Computed values

## methylated a-SiO2 slab modeling SiOCH, bearing 2.8 Si-CH3 groups and 1.4 OH groups per nm², reaction O-H* + Ru(acac)2(CO)2 → O-Ru(acac)(CO)2* + Hacac (Ru(acac)2(CO)2 = bis(acetylacetonato)dicarbonylruthenium) at a full inhibitor layer of bis(dimethylamino)dimethylsilane (bound by SiMe2(NMe2)2 + H* → SiC4H12N* + C2H7N; 0.7 per nm²), 1.45 nm² supercell, gas pressure 10 Pa
transition-state theory on rev-vdW-DF2//r²SCAN+rVV10 results
remark: not checked against measurements; from a constrained structure, not a true saddle; one patch of a glass that a learned potential made; the slab may have a lower form; with estimated vibrations
log10 of the site-normalized net reaction rate in s⁻¹ at 150 °C, with competing channels neglected: -14.8
log10 of the site-normalized net reaction rate in s⁻¹ at 250 °C, with competing channels neglected: -11.5
log10 of the site-normalized net reaction rate in s⁻¹ at 350 °C, with competing channels neglected: -9.6